First-principles data

| Compound | Symmetry | Theory | Remark | Energy of mixing from CaZn5 and CaCu5 in the P6/mmm structure [meV/atom] |
|---|---|---|---|---|
| CaZn₃Cu₂ | P6/mmm | GGA-PBEsol | doubtful | -33.77 |